[r2SCAN meta-GGA] Au2Ag6Bi [Immm]: longest distance from Au to its first shell of neighbours = 3.093 Å
[r2SCAN meta-GGA] Nb4Au [Fmmm], +2.4% uniaxial strain along [001]: longest distance from Au to its first shell of neighbours = 3.397 Å, mean transverse strain = -0.803 %